First-principles data

The band of the symmetric Si-O stretch of O bonded to Ga and Si (mixed with the Ga-O stretch of O bonded to Ga and Si; one mode per cell) at the reacting site after the step O-H* + O-Si(SiCl3)Cl2* → (O)2Si(SiCl3)Cl* + HCl (earlier: Si2Cl6 binds at O-H and loses Cl as HCl; SiCl3 = trichlorosilyl) on amorphous InGaZnO4 with a surface OH density of 6.9 nm⁻² (1.2 nm² cell) was studied in r2SCAN+rVV10 (remark: such values missed their lab check in r2SCAN+rVV10; one small patch, and a learned potential made the glass; the product may have lower forms), where its harmonic normal-mode frequency equals 942 1/cm and its ν̃_harm with H replaced by ²H equals 943 1/cm.
Within RPBE at r2SCAN's lattice, a B substitutional complexed with a Mg substitutional (BC–MgC) in cubic diamond (carbon) (charge +1, C3v symmetry) is found to have an average B–C bond length over 3 bonds to the defect B of 1.525 Å.
Within binary-encounter-Bethe (BEB) theory on Hartree-Fock orbitals with an ωB97M-V threshold, gaseous MgCp(NHMe) (name: (cyclopentadienyl)(methylamido)magnesium) (remark: this method missed its lab check) is found to have a peak total electron-impact ionisation cross-section of 19.0 Å².
Mn at the Rh/TaN coincidence phase boundary, (111) plane of Rh against the N-terminated (0001) plane of WC-type TaN (one solute atom per 1.00 nm², matched at 16:13 surface cells, rotated by 13.9°, TaN strained by 1.5% and 1.5%) was studied in DFT-PBEsol (remark: the same calculation in r2SCAN missed its lab check; an idealized interface, with no sites tried inside the TaN; the fracture surfaces are metastable), where its Rice-Wang ΔW_sep per solute, solute retained on the cleaved Rh surface (< 0 embrittling) equals 0.54 eV.
Within DFT (r2SCAN), wurtzite-structure GaN containing 16.7 at.% calcium and 16.7 at.% zirconium relative to total cations ((0001) film at 0% biaxial strain, one quasi-random Ga32Ca8Zr8N48 cell) (remark: not checked against measurements) is found to have a unit-cell parameter a of 3.363 Å and a c lattice parameter of 5.307 Å.
Within hybrid DFT (HSE06), F at the O position complexed with an interstitial H atom (F_O–H_i) in θ-alumina in C2/m, No. 12 (charge -1, spin 1/2, on the O site with 3 Al at a mean 1.83 Å, about C1 symmetry, nucleus: Al with 4 O at 1.78 to 1.83 Å, 2.61 Å from the atom with the most spin) (remark: this charge is never the stable one) is found to have a ²⁷Al nuclear quadrupole coupling constant (NQCC) of 3.88 MHz, an EFG asymmetry (Vxx − Vyy)/Vzz of 0.89, a N↑ − N↓ in the atom's Voronoi cell of 0.181 electrons, a s-orbital spin population in the atom's PAW sphere of 0.020 electrons, a p-orbital spin population in the atom's PAW sphere of 0.030 electrons and an atomic d spin population ρd (PAW sphere) of 0.016 electrons.
Al at the Si position complexed with a Si-on-N antisite defect (AlSi–SiN) in beta-silicon nitride in P63/m, No. 176 (in its lowest form at each charge) was studied in DFT (r2SCAN) (remark: not checked against measurements), where its lowest eigenvalue of the elastic dipole tensor in charge state +2, with the Fermi level at the VBM (positive for lattice expansion) equals 2.0 eV, its middle eigenvalue of the elastic dipole tensor, charge state +2, EF at the valence band maximum (positive for lattice expansion) equals 9.2 eV and its largest principal value of the elastic dipole tensor in charge state +2 with the Fermi level at the VBM (positive for lattice expansion) equals 34.1 eV.
gaseous HfF (name: hafnium monofluoride) was studied in binary-encounter-Bethe (BEB) theory on G0W0 levels//ωB97X-D3(BJ) (remark: not checked against measurements), where its electron-impact total ionization cross section (TICS) at 8 eV equals 0.428 Å², its electron-impact total ionization cross section (TICS) at 10 eV equals 1.62 Å², its electron-impact total ionization cross section (TICS) at 12 eV equals 2.61 Å², its electron-impact total ionization cross section (TICS) at 15 eV equals 3.69 Å², its electron-impact total ionization cross section (TICS) at 20 eV equals 5.14 Å² and its electron-impact total ionization cross section (TICS) at 30 eV equals 6.57 Å².